Computed values

crystal & space group & method & remark & E_mix (ref. Mn3Si and V3Si, both Fm-3m) [meV/atom] \\
\hline
Mn2VSi & F-43m & r2SCAN meta-GGA & doubtful & -18.56 \\